DFT results

optB88-vdW gives SrYSe2F (space group P4/nmm, No. 129) (remark: doubtful: the gap is so narrow that the bands may be crossed or inverted) a calculated smallest direct gap of 0.105 eV.

HSEsol predicts that the (010) facet of InGa3PAs3 (space group P1, No. 1) (film 8.1 angstroms in thickness) has a calculated smallest direct gap of 1.935 eV.